| compound | symmetry | case | theory | result |
|---|---|---|---|---|
| MoPt3 | Pmmm | - | PBEsol | density of states within about 0.4 eV of the Fermi energy 0.776 states/eV per atom |
| SrMgAgSn2 | No. 119 | - | PET-OMAD-S (machine-learned potential) | elastic constant C44 26.57 GPa; isotropic Poisson ratio (VRH) 0.279; polycrystalline longitudinal elastic wave velocity vl 3.664 km/s; transverse acoustic velocity vT in polycrystalline form 2.029 km/s; Debye temperature from elastic constants 228.1 K |
| IrRh5Al6 | No. 12 | gallium-for-aluminum substitution (Ga_Al) (next to 2 Ir and 6 Rh), on 1 of 18 sublattice sites | PBEsol | density of states within about 0.4 eV of the Fermi energy 0.342 states/eV per atom |
| YScSe2 | No. 160 | (11-20)-oriented surface, 3.8-Å-thick slab | r²SCAN | E_vac − EF 3.7 eV |
| Ti2Co3Pt3 | No. 166 | - | PBEsol | elastic constant C13 119.7 GPa; elastic constant C33 444.6 GPa; elastic constant C44 113.0 GPa; maximum zone-centre vibrational frequency of the computational cell 287.0 cm^-1; maximum local spin moment 1.078 μB; isotropic Poisson ratio (VRH) 0.271 |
| InBP2 | No. 160 | (11-20)-oriented surface, 9.1-Å-thick slab | HISS | calculated band-gap energy 1.4 eV |
| LaNiCuSi2 | No. 129 | - | PBEsol | cell volume per atom 16 Å^3/atom |
| Ba3Sr2In4 | No. 164 | - | MACE-MPA-0 (machine-learned potential) | elastic constant C44 10.98 GPa; isotropic Poisson ratio (VRH) 0.259; polycrystalline longitudinal elastic wave velocity vl 2.666 km/s; transverse acoustic velocity vT in polycrystalline form 1.519 km/s; Debye temperature from elastic constants 148.7 K |